First-principles data

At the PBEsol level, Cs2N3Cl (P4/mbm) shows a bulk modulus of 18 GPa.